Crystal, Space group, System, Theory, Remark, Result
diamond cubic silicon, -, "pair made of a substitutional Ge dopant and the C interstitial, charge -1, spin 1/2, about Cs symmetry, nucleus: Si with 4 Si at 2.32 to 2.36 Å, 3.69 Å from the atom with the most spin, mean of 2 alike", DD-PBE0 on HSE06 geometries, -, Voronoi spin population of the atom 0.026 electrons
β-silicon nitride, -, "Al-for-Si substitution, charge 0, spin 1/2, about Cs symmetry, nucleus: Si with 4 N at 1.69 to 1.76 Å, 3.45 Å from the atom with the most spin, mean of 2 alike", r²SCAN on HSE06 geometries, -, Voronoi spin population of the atom 0.000 electrons
monoclinic HfO2, P21/c, "Al on Hf's site next to interstitial H, charge +1, spin 1/2, about C1 symmetry, nucleus: Hf with 7 O at 2.01 to 2.29 Å, 2.13 Å from the atom with the most spin", PBEsol on HSE06 geometries, "a lower, rearranged state exists", Voronoi spin population of the atom -0.009 electrons
sinoite (disilicon dinitride oxide), -, "pair made of a vacancy on the O sublattice and a vacancy on the Si sublattice, charge 0, spin 1, about C1 symmetry, nucleus: Si with 1 O at 1.63 Å and 3 N at 1.69 to 1.74 Å, 1.69 Å from the atom with the most spin, the higher in isotropic coupling's size of 2 such", HSE, the ground state is unsure, Voronoi spin population of the atom 0.006 electrons; s-projected spin magnetization within the atom's PAW sphere -0.003 electrons; site-projected net spin of p character (PAW sphere) -0.005 electrons; d contribution to the site's PAW-sphere spin magnetisation 0.010 electrons